With SevenNet-l3i5 (machine-learned potential), we obtain for orthorhombic AgCuHgI<sub>4</sub> (P222, orthorhombic) ((100) plane strained biaxially by +1.6%) a lowest optical phonon at the zone centre (negative if imaginary) of 27.37 cm⁻¹.